[r2SCAN] Ba1 Mo2 O8 Zn1 (01-12) [P-3m1, No. 164], 2 O termination above O: surface energy = 0.35 J m-2
[r2SCAN+rVV10] Cd4 S2 Se1 Te1 (102) [I-42m, No. 121], Cd termination above Cd2TeSeS2: surface energy = 0.46 J m-2
[r2SCAN] Ca3 In1 Mg1 (010) [Cmcm, No. 63], 2 Ca termination above MgIn: surface energy = 0.47 J m-2
[r2SCAN] Ca2Pd2Al [C2/c], (001) surface, ending in half a plane of Al over Ca: surface energy = 1.13 J m-2
[r2SCAN] La3AgGeS7 [P63], (10-10) surface, ending in half a plane of Ag over S: surface energy = 0.69 J m-2
[r2SCAN] Ta2C [Pnnm], (100) surface, ending in half a plane of C over 2 Ta: surface energy = 3.61 J m-2
[r2SCAN+rVV10] As3 La6 P1 S2 (001) [C2/m, No. 12], half a plane of As termination above La and S: surface energy = 1.38 J m-2
[r2SCAN] Eu1 Pd1 Tl2 (100) [Cmcm, No. 63], Eu1 Pd1 Tl2 termination above Eu1 Pd1 Tl2: surface energy = 0.79 J m-2
[r2SCAN+rVV10] SnMoO2 [C2/m], (11-1) surface, ending in O over SnMo: surface energy = 0.47 J m-2
[r2SCAN] SrTi(PO4)2 [C2/c], (100) surface, ending in half a plane of Sr over O: surface energy = 0.82 J m-2
[r2SCAN] Li1 O6 Sb1 W1 (110) [Pbcn, No. 60], LiO termination above O: surface energy = 0.95 J m-2
[r2SCAN] WAlB [Cmcm], (010) surface, ending in Al over W: surface energy = 2.13 J m-2
[r2SCAN] Ag1 O6 Y3 (1-10) [P-1, No. 2], O termination above O and O: surface energy = 0.92 J m-2
[r2SCAN] Cu3VTe3S [R3m], (11-20) surface, ending in Te (out of CuTe) over Cu (out of CuTe) and CuVTeS: surface energy = 0.59 J m-2
[r2SCAN] F6 Ir1 Ni1 (10-12) [P-31c, No. 163], 2 F termination above 2 F: surface energy = 0.61 J m-2
[r2SCAN] orthorhombic YF3 (001) [Pnma, No. 62], 2 F termination above F: surface energy = 0.86 J m-2
[r2SCAN+rVV10] Cd2 F1 Sb5 Sr5 (100) [Cmcm, No. 63], Cd2 F1 Sb5 Sr5 termination above Cd2 F1 Sb5 Sr5: surface energy = 0.86 J m-2
[r2SCAN] Ga5 Ir1 U1 (112) [P4/mmm, No. 123], 2 Ga termination above UIrGa: surface energy = 1.43 J m-2
[r2SCAN+rVV10] Ba4 Hf3 S10 (100) [I4/mmm, No. 139], Ba4 Hf3 S10 termination above Ba4 Hf3 S10: surface energy = 0.67 J m-2
[r2SCAN] C4 Mo1 Ti3 (01-18) [R-3m, No. 166], C4 Mo1 Ti3 termination above C4 Mo1 Ti3: surface energy = 1.55 J m-2
[r2SCAN] Heusler Co2MnSn (110), Co2MnSn termination above Co2MnSn: surface energy = 1.75 J m-2
[r2SCAN+U] Mo1 O4 Sr2 (010) [Pbca, No. 61], O termination above Sr: surface energy = 0.81 J m-2
[r2SCAN+rVV10] La4GeBiTe2 [P2/m], (111) surface, ending in La over La2GeBiTe2: surface energy = 0.66 J m-2
[r2SCAN] Ga2 Ge2 O7 (100) [P21/c, No. 14], O termination above Ga: surface energy = 0.59 J m-2
[r2SCAN] Sr2Cu3O4Cl2 [I4/mmm], (103) surface, ending in half a plane of Cu over O2Cl: surface energy = 0.68 J m-2
[r2SCAN+rVV10] Ag2 Ge1 Te3 (010) [Cc, No. 9], Te termination above GeTe: surface energy = 0.39 J m-2
[r2SCAN] F3 I1 Sn2 (172) [Cmcm, No. 63], Sn0.5I0.5 (out of F3 I1 Sn2) termination above Sn1.5I0.5F3 (out of F3 I1 Sn2) and F3 I1 Sn2: surface energy = 0.14 J m-2
[r2SCAN] D022 TaNi3 [I4/mmm], (112) surface, ending in TaNi3 over TaNi3: surface energy = 2.57 J m-2
[r2SCAN+rVV10] Br5 Te4 U1 (011) [P-1, No. 2], Te termination above Te, Te (out of Te2Br), Te, Te, TeBr (out of Te2Br), TeBr, Te and 2 Br: surface energy = 0.20 J m-2
[r2SCAN+U] O4 Ti2 V1 (010) [Fdd2, No. 43], 2 O termination above Ti2V: surface energy = 1.37 J m-2
[r2SCAN+rVV10] C3H12Li2N6O7S [C2/c], (11-1) surface, ending in H3O over Li: surface energy = 0.30 J m-2
[r2SCAN] CrB-type ScSi [Cmcm], (110) surface, ending in Sc over Si: surface energy = 1.93 J m-2